Computed values

At the r2SCAN meta-GGA level, InAs [F-43m] (in uniaxial strain normal to (100), lateral lattice held) shows a minimum acoustic wave modulus ρv_min² (30% strain in tension) of 4.8 GPa.